First-principles data

We ran r²SCAN on Pd2Ag3LiH4 (Amm2) (-1% uniaxial strain parallel to [100]) and found that its atomic volume is 11.2 Å3/atom.